Computed values

[r2SCAN meta-GGA] amorphous gallium-zinc oxide (5:1 Ga:Zn), O atom (bonded to 3 Ga; 3.36 Å from the defect) at interstitial H (charge -1; as a hydroxyl; nearest metals Ga at 2.4 Å, Ga at 2.5 Å, Ga at 2.8 Å, Ga at 3.0 Å and Ga at 3.2 Å) (remark: such values missed their lab check; a learned potential made the glass; metals trap two of the electrons; includes a lasting rearrangement of the glass): nuclear quadrupole coupling constant C_Q of ¹⁷O = 5.62 MHz, quadrupolar asymmetry parameter η_Q = 0.30
[HSE06 on r2SCAN geometries] amorphous InGaZnO_x (In/Ga/Zn molar ratio 2/1/3), O atom (bonded to 2 In, 1 Ga and 1 Zn at 1.98 to 2.30 Å), defect-free, quenched sample 3 (remark: such values missed their lab check; a learned potential made the glass): nuclear quadrupole coupling constant C_Q of ¹⁷O = -2.77 MHz
[r2SCAN meta-GGA] amorphous In-Ga-Zn oxide (In:Ga:Zn = 1:1:4), O atom (bonded to 1 Ga and 3 Zn at 1.82 to 2.08 Å), defect-free, quenched sample 5 (remark: such values missed their lab check; a learned potential made the glass): nuclear quadrupole coupling constant C_Q of ¹⁷O = -2.53 MHz, quadrupolar asymmetry parameter η_Q = 0.50
[LAK on r2SCAN geometries] a-InGaZnO4, O atom (bonded to 2 In and 1 Zn; 2.79 Å from the defect) at an O vacancy holding one H (charge -1; as H on metal; the missing O was bonded to 3 In; nearest metals In at 1.7 Å, In at 1.8 Å, In at 2.2 Å, Zn at 3.1 Å and In at 3.2 Å) (remark: such values missed their lab check; a learned potential made the glass; it may ionize in a larger cell; metals trap two of the electrons, and in HSE06 such forms are almost never as stable as charge +1): nuclear quadrupole coupling constant C_Q of ¹⁷O = 3.82 MHz
[HSE06 on r2SCAN geometries] amorphous indium-zinc oxide (1:5 In:Zn), O atom (bonded to 2 In and 3 Zn; to 2 In and 1 Zn without the defect; 3.03 Å from the defect) at an O vacancy holding one H (charge +1; as H on metal; the missing O was bonded to 1 In and 3 Zn; nearest metals Zn at 2.1 Å, Zn at 2.2 Å, Zn at 2.4 Å, In at 2.4 Å and Zn at 3.1 Å) (remark: such values missed their lab check; a learned potential made the glass): nuclear quadrupole coupling constant C_Q of ¹⁷O = 4.03 MHz
[r2SCAN meta-GGA] amorphous indium-gallium oxide (1:1 In:Ga), O atom (bonded to 2 In and 1 Ga; 2.57 Å from the defect) at two interstitial H from a split H2 (charge 0; as one H on metal and a hydroxyl; the metals nearest to either H are In at 1.8 Å, Ga at 2.3 Å, In at 2.7 Å, In at 2.7 Å and In at 2.8 Å) (remark: such values missed their lab check; a learned potential made the glass): nuclear quadrupole coupling constant C_Q of ¹⁷O = 5.42 MHz, quadrupolar asymmetry parameter η_Q = 0.70
[r2SCAN meta-GGA] amorphous indium-gallium oxide (2:1 In:Ga), O atom (bonded to 3 In and 1 Ga; 3.49 Å from the defect) at an O vacancy holding two H (charge +2; as one H on metal and a hydroxyl; the missing O was bonded to 1 In and 2 Ga; nearest metals Ga at 2.0 Å, Ga at 2.1 Å, In at 2.4 Å, In at 3.0 Å and Ga at 3.7 Å) (remark: such values missed their lab check; a learned potential made the glass): nuclear quadrupole coupling constant C_Q of ¹⁷O = 2.32 MHz, quadrupolar asymmetry parameter η_Q = 0.60
[r2SCAN meta-GGA] amorphous gallium-zinc oxide (2:1 Ga:Zn), O atom (bonded to 3 Ga; 3.69 Å from the defect) at interstitial H (charge +1; as a hydroxyl; nearest metals Zn at 2.3 Å, Ga at 2.4 Å, Zn at 2.8 Å, Ga at 3.0 Å and Ga at 3.1 Å) (remark: such values missed their lab check; a learned potential made the glass): nuclear quadrupole coupling constant C_Q of ¹⁷O = 5.91 MHz, quadrupolar asymmetry parameter η_Q = 0.38
[LAK on r2SCAN geometries] amorphous In-Ga-Zn oxide (In:Ga:Zn = 2:3:1), O atom (bonded to 2 In, 1 Ga and 1 Zn; 2.69 Å from the defect) at an O vacancy holding one H (charge -1; as H on metal; the missing O was bonded to 1 In, 1 Ga and 1 Zn; nearest metals In at 1.8 Å, Zn at 2.1 Å, Ga at 2.3 Å, In at 3.2 Å and In at 3.3 Å) (remark: such values missed their lab check; a learned potential made the glass; it may ionize in a larger cell; metals trap two of the electrons, and in HSE06 such forms are almost never as stable as charge +1; includes a lasting rearrangement of the glass): nuclear quadrupole coupling constant C_Q of ¹⁷O = -2.42 MHz
[HSE06 on r2SCAN geometries] amorphous InGaZnO_x (In/Ga/Zn molar ratio 3/2/1), O atom (bonded to 1 In and 2 Ga; 2.70 Å from the defect) at interstitial H (charge -1; as H on metal; nearest metals Ga at 1.6 Å, Ga at 2.9 Å, In at 3.0 Å, Zn at 3.5 Å and Ga at 3.5 Å) (remark: such values missed their lab check; a learned potential made the glass; usually not the lowest form at this charge): nuclear quadrupole coupling constant C_Q of ¹⁷O = 5.78 MHz
[r2SCAN meta-GGA] amorphous InGaZnO_x (In/Ga/Zn molar ratio 3/1/1), O atom (bonded to 2 In, 1 Ga and 1 Zn; to 1 In, 1 Ga and 1 Zn without the defect; 3.69 Å from the defect) at an O vacancy holding two H (charge 0; as two H on metals; the missing O was bonded to 1 In and 2 Ga; nearest metals Ga at 2.0 Å, Ga at 2.2 Å, In at 2.7 Å, In at 3.4 Å and In at 3.6 Å) (remark: such values missed their lab check; a learned potential made the glass): nuclear quadrupole coupling constant C_Q of ¹⁷O = 4.09 MHz, quadrupolar asymmetry parameter η_Q = 0.52
[HSE06 on r2SCAN geometries] amorphous indium-gallium oxide (1:2 In:Ga), O atom (bonded to 3 In at 2.05 to 2.09 Å), defect-free, quenched sample 4 (remark: such values missed their lab check; a learned potential made the glass): nuclear quadrupole coupling constant C_Q of ¹⁷O = 4.50 MHz
[r2SCAN meta-GGA] amorphous gallium-zinc oxide (1:1 Ga:Zn), O atom (bonded to 2 Ga and 1 Zn; 3.99 Å from the defect) at interstitial H (charge +1; as a hydroxyl; nearest metals Ga at 2.3 Å, Ga at 2.3 Å, Zn at 2.4 Å, Ga at 2.7 Å and Zn at 3.0 Å) (remark: such values missed their lab check; a learned potential made the glass; includes a lasting rearrangement of the glass): nuclear quadrupole coupling constant C_Q of ¹⁷O = 4.37 MHz, quadrupolar asymmetry parameter η_Q = 0.79
[HSE06 on r2SCAN geometries] amorphous indium-zinc oxide (1:2 In:Zn), O atom (bonded to 1 In and 3 Zn; 3.38 Å from the defect) at an O vacancy holding one H (charge +1; as H on metal; the missing O was bonded to 4 Zn; nearest metals Zn at 1.9 Å, Zn at 1.9 Å, Zn at 2.4 Å, Zn at 3.1 Å and Zn at 3.2 Å) (remark: such values missed their lab check; a learned potential made the glass): nuclear quadrupole coupling constant C_Q of ¹⁷O = -3.64 MHz
[r2SCAN meta-GGA] amorphous InGaZnO_x (In/Ga/Zn molar ratio 1/4/1), O atom (bonded to 2 Ga and 1 Zn; 3.98 Å from the defect) at an O vacancy holding two H (charge 0; as two H on metals; the missing O was bonded to 1 In, 1 Ga and 1 Zn; nearest metals Ga at 1.7 Å, Zn at 2.1 Å, In at 2.3 Å, Ga at 3.3 Å and Ga at 3.7 Å) (remark: such values missed their lab check; a learned potential made the glass; the sign means little, as η is near 1): nuclear quadrupole coupling constant C_Q of ¹⁷O = 5.31 MHz, quadrupolar asymmetry parameter η_Q = 0.95
[HSE06 on r2SCAN geometries] amorphous InGaZnO_x (In/Ga/Zn molar ratio 1/3/6), O atom (bonded to 1 In and 2 Zn; 3.31 Å from the defect) at interstitial H (charge +1; as a hydroxyl; nearest metals Zn at 2.5 Å, Zn at 2.5 Å, Zn at 2.6 Å, Ga at 3.1 Å and In at 3.6 Å) (remark: such values missed their lab check; a learned potential made the glass; includes a lasting rearrangement of the glass): nuclear quadrupole coupling constant C_Q of ¹⁷O = 4.99 MHz
[HSE06 on r2SCAN geometries] amorphous In-Zn oxide (In:Zn = 5:1), O atom (bonded to 4 In; 2.94 Å from the defect) at interstitial H (charge -1; as H on metal; nearest metals In at 1.8 Å, In at 1.9 Å, In at 2.1 Å, Zn at 3.1 Å and In at 3.4 Å) (remark: such values missed their lab check; a learned potential made the glass; the structure isn't a minimum in HSE06; usually not the lowest form at this charge; the sign means little, as η is near 1): nuclear quadrupole coupling constant C_Q of ¹⁷O = -2.62 MHz
[r2SCAN meta-GGA] amorphous gallium-zinc oxide (1:2 Ga:Zn), O atom (bonded to 1 Ga and 2 Zn at 1.82 to 1.97 Å), defect-free, quenched sample 6 (remark: such values missed their lab check; a learned potential made the glass): nuclear quadrupole coupling constant C_Q of ¹⁷O = 3.79 MHz, quadrupolar asymmetry parameter η_Q = 0.86
[LAK on r2SCAN geometries] amorphous indium-zinc oxide (2:1 In:Zn), O atom (bonded to 3 In and 1 Zn; 3.75 Å from the defect) at an O vacancy with one H 2.8 Å away (charge -1; as H on metal; the missing O was bonded to 3 In; the metals nearest to the vacant site are In at 1.4 Å, Zn at 2.0 Å, Zn at 2.4 Å, In at 2.5 Å and Zn at 3.2 Å) (remark: such values missed their lab check; a learned potential made the glass; the structure isn't a minimum in HSE06; it may ionize in a larger cell; metals trap two of the electrons, and in HSE06 such forms are almost never as stable as charge +1): nuclear quadrupole coupling constant C_Q of ¹⁷O = -2.64 MHz
[r2SCAN meta-GGA] amorphous In-Ga-Zn oxide (In:Ga:Zn = 5:1:3), O atom (bonded to 1 Ga and 3 Zn; 3.11 Å from the defect) at interstitial H (charge -1; as a hydroxyl; nearest metals Zn at 2.4 Å, Zn at 2.5 Å, In at 2.7 Å, In at 3.0 Å and Zn at 3.1 Å) (remark: such values missed their lab check; a learned potential made the glass; it may ionize in a larger cell; metals trap two of the electrons, and in HSE06 such forms are almost never as stable as charge +1): nuclear quadrupole coupling constant C_Q of ¹⁷O = -2.02 MHz, quadrupolar asymmetry parameter η_Q = 0.86
[HSE06 on r2SCAN geometries] amorphous indium-gallium oxide (3:1 In:Ga), O atom (neighbours In at 2.09 Å (which has 5 O), In at 2.15 Å (6 O), In at 2.15 Å (6 O); 3.99 Å from the defect) at interstitial H (charge -1; as H on metal; nearest metals Ga at 1.6 Å, Ga at 2.9 Å, In at 2.9 Å, In at 3.0 Å and Ga at 3.2 Å) (remark: such values missed their lab check; a learned potential made the glass; usually not the lowest form at this charge): nuclear quadrupole coupling constant C_Q of ¹⁷O = 1.14 MHz, quadrupolar asymmetry parameter η_Q = 0.53
[HSE06 on r2SCAN geometries] amorphous InGaZnO_x (In/Ga/Zn molar ratio 1/1/2), O atom (bonded to 1 Ga and 3 Zn; 3.74 Å from the defect) at interstitial H (charge -1; as a hydroxyl; nearest metals Zn at 2.4 Å, Zn at 2.4 Å, Zn at 2.5 Å, Zn at 2.8 Å and In at 2.9 Å) (remark: such values missed their lab check; a learned potential made the glass; it may ionize in a larger cell; metals trap two of the electrons, and in HSE06 such forms are almost never as stable as charge +1; includes a lasting rearrangement of the glass): nuclear quadrupole coupling constant C_Q of ¹⁷O = -2.08 MHz
[r2SCAN meta-GGA] amorphous InGaZnO_x (In/Ga/Zn molar ratio 10/1/1), O atom (bonded to 4 In at 2.12 to 2.27 Å), defect-free, quenched sample 5 (remark: such values missed their lab check; a learned potential made the glass; the sign means little, as η is near 1): nuclear quadrupole coupling constant C_Q of ¹⁷O = 3.15 MHz, quadrupolar asymmetry parameter η_Q = 0.92
[r2SCAN meta-GGA] amorphous indium-gallium oxide (1:5 In:Ga), O atom (bonded to 2 In and 2 Ga; 3.35 Å from the defect) at an O vacancy holding one H (charge -1; as H on metal; the missing O was bonded to 1 In and 2 Ga; nearest metals Ga at 1.7 Å, In at 1.8 Å, Ga at 2.2 Å, Ga at 3.2 Å and Ga at 3.3 Å) (remark: such values missed their lab check; a learned potential made the glass; metals trap two of the electrons, and in HSE06 such forms are almost never as stable as charge +1): nuclear quadrupole coupling constant C_Q of ¹⁷O = -1.59 MHz, quadrupolar asymmetry parameter η_Q = 0.87